Simulation summary

Nb4Si3 (Cmcm) by r2SCAN => V/N 15.9 A^3/atom
Sr2SbF (Cmce) by r2SCAN => mass density 4.33 g/cm³, decomposition energy (negative if stable) 102 meV/atom, cohesive energy 4.05 eV per atom